First-principles data

Compound & Space group & System & Method & Result & measured \\
\hline
Ti4InAlO2 & P-6m2 & +0.8% biaxial strain in the (10-10) plane & PBEsol+U & DOS near E$_F$ (about ±0.2 eV) 0.667 states/eV per atom & - \\
Mg4SeTe3 & P-4m2 & +0.75% biaxial strain in the (100) plane & TPSS & volume per atom 32.6 Å³ per atom & - \\
rhombohedral bismuth(III) selenide & - & - & PBE+D3(BJ) & calculated density 7.736 g/cm3; average nearest-neighbour interatomic distance 2.905 Å; lattice constant a 4.144 Å; c lattice constant 28.35 Å; average distance from the Bi site to its 6 nearest neighbors 2.966 Å & density = 7.68 g/cm³ (paraguanajuatite, single crystal), a = 4.14, c = 28.7 Å (tetradymite, 298 K) \\
CuRu$_2$ & Fm$\bar{3}$m & lattice parameters set to Al$_2$Cu values & PET-OMat-S (machine-learned potential) & elastic stiffness c11 92.09 GPa; elastic stiffness c12 129.4 GPa; elastic stiffness c44 -233.0 GPa & - \\
BrCdHgP & Pmm2 & at a pressure of 8 GPa & GW (G0W0@PBE) & computed smallest direct gap 2.357 eV & - \\
ordered Sn$_{0.5}$Ge$_{0.5}$O & Cm & - & rev-vdW-DF2 & electron effective mass m* 0.35 m₀ & - \\
Al$_2$GaInSe$_6$ & Pm & - & GLLB-SC & electron effective mass m* 0.31 m₀ & - \\
Cd2SSe & P3m1 & -2.4% biaxial strain in the (0001) plane & DFT (PBE) & lattice constant a 4.188 Å; c lattice constant 7.150 Å; calculated density 5.136 g/cm3; average nearest-neighbour interatomic distance 2.580 Å; min. Cd–1NN distance 2.558 Å; longest Cd–neighbour distance in the first coordination sphere 2.676 Å & - \\